Computed values

crystal & space group & case & functional & remark & calculated band gap [eV] & experimental value \\
\hline
BAl5N5Sb & P3m1, #156 & - & vdW-DF & - & 0.00 & - \\
palmierite-type Ba3Nb2O8 & - & at 1.5 GPa & DFT-PBEsol & - & 4.59 & - \\
PdTa2Ge2 & C2/m & on the lattice of NiTa2Ge2 & DFT-r2SCAN & - & 0.00 & - \\
HfFe4Co & F-43m, #216 & - & DFT-HSE06 & - & 0.00 & - \\
Pb2Cd3SeTe4 & Cm, #8 & - & DFT-HSE06 & - & 1.76 & - \\
C6H8N2O2S & P21/c, #14 & - & HSE06+D3(BJ) & - & 4.09 & - \\
Re3Pt12Cu & P4/mmm, #123 & - & DFT-r2SCAN & - & 0.00 & - \\
Ag5Cu3 & P2/m & +0.8% biaxial strain in the (001) plane & HISS & - & 0.00 & - \\
InGa7Se7S & P3m1, #156 & - & HSE06@PBE & - & 1.61 & - \\
ordered AlP0.5As0.5 & R-3m, #166 & - & DFT-HSE06 & - & 0.95 & - \\
Zr2Hf2PtSe10 & P3m1, #156 & +1.5% uniaxial strain along [11-20], other dimensions held & DFT-HSE06 & - & 0.67 & - \\
SrCaAsN & Cmcm, #63 & on the lattice of SrCaAuN & HISS+SOC & - & 0.00 & - \\
ordered TaW0.5Mo2.5 & I4/mmm, #139 & - & optB88-vdW & - & 0.00 & - \\
ZrTiNi4Te6 & Pm, #6 & - & PBEsol+DMFT & - & 0.00 & - \\
PbSi6C3Ge4 & R3m, #160 & - & GFN1-xTB (tight binding) & - & 0.00 & - \\
β-Bi2O3 & - & - & HSEsol & - & 2.55 & band gap = 2.58 eV (β, tetragonal) \\
ZrPdSi & P-62m, #189 & - & HISS+SOC & - & 0.00 & - \\
NbPt2SSe5 & P3m1 & - & DFT-HSE06 & - & 0.00 & - \\
TaTi2SiC4 & P3m1, #156 & - & vdW-DF3-opt2 & - & 0.00 & - \\
CaSn2O5 & C2/c & - & DD-PBE0 & - & 4.00 & - \\
Ti2PtNiSi2 & R3m, #160 & +2.4% uniaxial strain along [11-20] & DFT-HSE06 & - & 1.27 & - \\
Ni5Al & P4/mmm, #123 & - & MS-B86bl & - & 0.00 & - \\
CSe2 & P42/mnm, #136 & at 1.5 GPa & MS2 & - & 1.84 & - \\
MnPt4Ni5 & P4/m, #83 & - & PBEsol+SOC & doubtful & 0.00 & - \\
Na2AlH5 & P4/mmm, #123 & +3.6% biaxial strain in the (110) plane, other dimensions held & EV93 & - & 2.65 & - \\
Hf4AgIn3 & I4/mmm, #139 & +3% biaxial strain in the (100) plane, other dimensions held & optB88-vdW & - & 0.00 & - \\
CrAu5 & Cmmm & -3.6% uniaxial strain along [010] & PBEsol+DMFT & - & 0.00 & - \\
Ag4In3Sb & Cmmm, #65 & - & DFT-HSE06 & - & 0.00 & - \\
Ba2Pt6Si & C2/m, #12 & - & HISS & - & 0.00 & - \\
Ga2O3 & Cmcm & on the lattice of Al2O3 & evGW0@r²SCAN & - & 5.31 & unstrained Ga2O3 (C2/m): band gap = 4.98 eV \\
InSeO3F & P-1, #2 & on the lattice of ScSeO3F & DFT-HSE06 & - & 4.62 & - \\
AgNaAl2Te4 & I-4 & on the lattice of AgCuAl2Te4 & DFT-HSE06 & - & 2.98 & - \\